{"formula": "C at an interstitial site of the asymmetric 104° (2 -3 5)/(-1 0 -1) grain boundary in NiSi with the MnP structure", "case": "site ranked 18 of 147 from the most stable by a learned potential, 0.79 solute atoms per nm²", "xc": "DFT-r2SCAN", "remark": "may depend on the cell's size", "shortest carbon-silicon distance [Å]": 1.87, "Bader charge on the carbon solute [e]": -2.41, "Voronoi polyhedron volume of the C impurity [Å3]": 9.0}
{"formula": "C on the Si sublattice at the (113) twin in C54 TiSi2", "case": "1.4 solute atoms per nm², with a the shortest axis and c the longest", "xc": "DFT-r2SCAN", "shortest carbon-silicon distance [Å]": 1.95, "shortest carbon-titanium distance [Å]": 2.39, "Bader charge on the carbon solute [e]": -2.53, "increase in normal expansion over the pure, solute-free grain boundary [Å]": -0.15}